{"formula": "Al3GaMg2O8", "sg": "R3m", "case": "phosphorus substituting for oxygen (P_O) (next to 3 Al and 1 Mg), sublattice concentration 1/32", "xc": "DFT-PBEsol", "substitution energy [eV]": 8.71}
{"formula": "NbNi2Al", "sg": "P4/mmm", "xc": "DFT (r2SCAN)", "electronic density of states near the Fermi level (within about 0.2 eV) [states/eV per atom]": 0.674, "mean Fermi speed [10⁵ m/s]": 4.305}
{"formula": "In2AuPd", "sg": "P-3m1", "xc": "OFR2", "remark": "doubtful: it includes the strain energy of another functional's geometry", "formation enthalpy [eV per atom]": -0.39}
{"formula": "GaCu2AgS4", "sg": "I-42m", "case": "silicon substituting for gallium (Si_Ga), sublattice concentration 1/4", "xc": "DFT (r2SCAN)", "a [Å]": 5.450, "c [Å]": 10.30, "average distance from the dopant site to its 4 nearest neighbors [Å]": 2.153, "relative change in volume per atom [%]": -0.606}
{"formula": "Fe3Ti2Zr", "sg": "P4/mmm", "case": "(110) face, film thickness 4.2 Å", "xc": "DFT (r2SCAN)", "remark": "doubtful", "vacuum work function [eV]": 3.84}
{"formula": "In2IrBa", "sg": "Cmcm", "case": "(110) face, film thickness 4.1 Å", "xc": "r2SCAN+D3(BJ)-ATM", "remark": "doubtful", "vacuum work function [eV]": 3.29}
{"formula": "BiPbAsO5", "sg": "P-1", "xc": "DFT-PBEsol", "formation enthalpy [eV per atom]": -1.35}
{"formula": "CDP", "sg": "Fdd2", "xc": "DFT-PBEsol", "m_e* [mₑ]": 0.47}
{"formula": "In6Y", "sg": "P4/nbm", "xc": "PET-MAD-S 1.6 (machine-learned potential)", "formation enthalpy [eV per atom]": -0.22}
{"formula": "Heusler SnCuRh2", "case": "(110) face, film thickness 8.7 Å", "xc": "hybrid DFT (HSE06)", "remark": "doubtful: it includes the strain energy of another functional's geometry", "specific surface energy [J m⁻²]": 1.77}
{"formula": "Pd2Te3", "sg": "R-3m", "case": "neutral palladium-on-tellurium antisite (Pd_Te) (3-fold site), supercell of 35 atoms", "xc": "DFT (r2SCAN)", "avg. 1NN radial relaxation around the defect (+ outward, − inward) [Å]": -0.375, "largest displacement of a host atom [Å]": 0.378}
{"formula": "Ti2Hf2Se5Te3", "sg": "Pm", "case": "free-standing 2D crystal, 3 ML", "xc": "HSE06+D3(BJ)", "calculated electronic band gap [eV]": 0.00}
{"formula": "InYSe3", "sg": "P21/m", "case": "(100) face, film thickness 13.9 Å", "xc": "DFT-PBEsol", "electron affinity χ [eV]": 3.88}
{"formula": "MoTa2N3", "sg": "P-6m2", "case": "(11-20) face, film thickness 5.8 Å", "xc": "DFT-PBEsol", "vacuum work function [eV]": 4.40}
{"formula": "Ti3RhPt2", "sg": "P4/mmm", "case": "(110) surface, 8.0 Å film", "xc": "DFT-PBEsol", "vacuum work function [eV]": 4.36}
{"formula": "Al9Nb2Ta", "sg": "C2/m", "case": "(110) face, film thickness 10.5 Å", "xc": "MACE-MPA-0 (machine-learned potential)", "specific surface energy [J m⁻²]": 2.12}